First-principles data

- trigonal PbBi2O6 in #162: r2SCAN+rVV10 field gradient Vzz at Bi 13.46 10²¹ V/m², asymmetry η of the gradient at Bi 0.00, quadrupole coupling of ²⁰⁹Bi 137.35 MHz
- BiCl in C2/m, element: Bi: r2SCAN+D4 with spin-orbit coupling field gradient Vzz at Bi -151.28 10²¹ V/m², asymmetry η of the gradient at Bi 0.01, quadrupole coupling of ²⁰⁹Bi 1543.7 MHz, frequency of ²⁰⁹Bi's highest NQR line 257.3 MHz